When a sheet of In3Al2GaSe6 (+2.25% uniaxial strain along a shortest lattice vector) is calculated with HSE06@PBE (remark: doubtful), the ionization energy is 6.56 eV.
When PdCu3InBi (space group P-6m2) is calculated with SCAN, the density of electronic states g(E) within roughly 0.2 eV on either side of the Fermi level is 0.331 states/eV per atom.